Calculated properties

formula, case, theory, remark, result
gaseous Bi(OH), -, r2SCAN-D4//PBE0-D3(BJ), -, "broken-symmetry singlet–triplet energy difference, E(BS singlet) − E(triplet) 26.3 kJ/mol"
gaseous RhF3, -, ωB97M(2)//PBE0-D3(BJ), -, "broken-symmetry singlet–triplet energy difference, E(BS singlet) − E(triplet) 35.2 kJ/mol"
gaseous NiHCl, -, ωB97M-V//PBE0-D3(BJ), the program warned about an electronic state, "broken-symmetry singlet–triplet energy difference, E(BS singlet) − E(triplet) 49.5 kJ/mol"
gaseous IrHF4, -, ωB97M-V//PBE0-D3(BJ), spin-orbit coupling is treated only roughly; a ground state's spin is unsure, "broken-symmetry singlet–triplet energy difference, E(BS singlet) − E(triplet) 9.2 kJ/mol"
gaseous NiO, -, r2SCAN-D4//PBE0-D3(BJ), -, energy of the broken-symmetry singlet relative to the triplet 39.0 kJ/mol
gaseous PtO, -, ωB97M(2)//PBE0-D3(BJ), -, energy of the broken-symmetry singlet relative to the triplet 30.5 kJ/mol
gaseous MoCl4(NCMe)2, NCMe: acetonitrile, ωB97M(2)//PBE0-D3(BJ), -, "broken-symmetry singlet–triplet energy difference, E(BS singlet) − E(triplet) 29.2 kJ/mol"
gaseous NbI3, -, ωB97M-V//PBE0-D3(BJ), -, "broken-symmetry singlet–triplet energy difference, E(BS singlet) − E(triplet) 23.2 kJ/mol"
gaseous MoHCl3(NCMe)2, NCMe: acetonitrile, ωB97M(2)//PBE0-D3(BJ), -, "broken-symmetry singlet–triplet energy difference, E(BS singlet) − E(triplet) 30.9 kJ/mol"
gaseous CrBr4, -, ωB97M(2)//PBE0-D3(BJ), -, "broken-symmetry singlet–triplet energy difference, E(BS singlet) − E(triplet) 38.8 kJ/mol"
gaseous [VI4]2, -, ωB97M-V//PBE0-D3(BJ), a ground state's spin is unsure, "broken-symmetry singlet–triplet energy difference, E(BS singlet) − E(triplet) 0.1 kJ/mol"
gaseous [V(OH)4]2, -, ωB97M(2)//PBE0-D3(BJ), a ground state's spin is unsure, "broken-symmetry singlet–triplet energy difference, E(BS singlet) − E(triplet) 0.1 kJ/mol"
gaseous [V(NCO)4]2, -, ωB97M-V//PBE0-D3(BJ), a ground state's spin is unsure, "broken-symmetry singlet–triplet energy difference, E(BS singlet) − E(triplet) 0.5 kJ/mol"
gaseous CoI, -, r2SCAN-D4//PBE0-D3(BJ), spin-orbit coupling is treated only roughly, "broken-symmetry singlet–triplet energy difference, E(BS singlet) − E(triplet) 90.8 kJ/mol"
gaseous MoO2, -, r2SCAN-D4//PBE0-D3(BJ), -, "broken-symmetry singlet–triplet energy difference, E(BS singlet) − E(triplet) 19.2 kJ/mol"
gaseous CrO2, -, ωB97M-V//PBE0-D3(BJ), -, "broken-symmetry singlet–triplet energy difference, E(BS singlet) − E(triplet) 39.7 kJ/mol"
gaseous [W(OH)5]2, -, ωB97M(2)//PBE0-D3(BJ), a ground state's spin is unsure, "broken-symmetry singlet–triplet energy difference, E(BS singlet) − E(triplet) -0.1 kJ/mol"
gaseous Ni(iPrCp)2, -, r2SCAN-D4//PBE0-D3(BJ), -, "broken-symmetry singlet–triplet energy difference, E(BS singlet) − E(triplet) 33.4 kJ/mol"
gaseous PtBr4, -, ωB97M(2)//PBE0-D3(BJ), a ground state's spin is unsure, "broken-symmetry singlet–triplet energy difference, E(BS singlet) − E(triplet) 7.3 kJ/mol"
gaseous ZrH2, -, r2SCAN-D4//PBE0-D3(BJ), a ground state's spin is unsure, "broken-symmetry singlet–triplet energy difference, E(BS singlet) − E(triplet) 14.9 kJ/mol"
gaseous VBr3, -, ωB97M(2)//PBE0-D3(BJ), the program warned about an electronic state, "broken-symmetry singlet–triplet energy difference, E(BS singlet) − E(triplet) 37.1 kJ/mol"
gaseous PdCl2, -, ωB97M-V//PBE0-D3(BJ), spin-orbit coupling is treated only roughly, "broken-symmetry singlet–triplet energy difference, E(BS singlet) − E(triplet) 18.0 kJ/mol"
gaseous IrHF2, -, r2SCAN-D4//PBE0-D3(BJ), -, "broken-symmetry singlet–triplet energy difference, E(BS singlet) − E(triplet) 28.5 kJ/mol"
gaseous [V(NMe2)4]2, -, ωB97M-V//PBE0-D3(BJ), a ground state's spin is unsure, "broken-symmetry singlet–triplet energy difference, E(BS singlet) − E(triplet) 0.0 kJ/mol"
gaseous ZrI2, -, ωB97M-V//PBE0-D3(BJ), a ground state's spin is unsure, "broken-symmetry singlet–triplet energy difference, E(BS singlet) − E(triplet) 8.4 kJ/mol"
gaseous NiCl2(NH2Me), -, PBE0-D3(BJ), -, "broken-symmetry singlet–triplet energy difference, E(BS singlet) − E(triplet) 39.2 kJ/mol"
gaseous PtF6, -, ωB97M(2)//PBE0-D3(BJ), spin-orbit coupling is treated only roughly, "broken-symmetry singlet–triplet energy difference, E(BS singlet) − E(triplet) 17.2 kJ/mol"
gaseous MoF4, -, ωB97M-V//PBE0-D3(BJ), -, "broken-symmetry singlet–triplet energy difference, E(BS singlet) − E(triplet) 34.7 kJ/mol"
gaseous NiCl2(OMe2), -, PBE0-D3(BJ), -, "broken-symmetry singlet–triplet energy difference, E(BS singlet) − E(triplet) 56.3 kJ/mol"
gaseous TaI3, -, r2SCAN-D4//PBE0-D3(BJ), -, "broken-symmetry singlet–triplet energy difference, E(BS singlet) − E(triplet) 11.2 kJ/mol"
gaseous [VH4]2, -, ωB97M(2)//PBE0-D3(BJ), "a species has a lower, rearranged form", "broken-symmetry singlet–triplet energy difference, E(BS singlet) − E(triplet) 44.0 kJ/mol"
gaseous PtI2, -, r2SCAN-D4//PBE0-D3(BJ), spin-orbit coupling is treated only roughly, "broken-symmetry singlet–triplet energy difference, E(BS singlet) − E(triplet) 18.3 kJ/mol"